First-principles data

Tersoff (force field) run on 2H-SiC in #186, -0.5% uniaxial deformation along [0001] finished: lowest optical phonon at the zone centre (negative if imaginary) = 342.9 cm⁻¹
MACE-MPA-0 (machine-learned potential) run on O2 Sc2 Se1 in #139 finished: lowest optical phonon at the zone centre (negative if imaginary) = 21.50 cm⁻¹